Calculated properties

[r2SCAN meta-GGA] rhombohedral LiNdSe2 (R-3m, rhombohedral) (remark: doubtful: the cells may be in different spin or electronic states, so their differences needn't come from the stated change): ΔEf = -1.93 eV per atom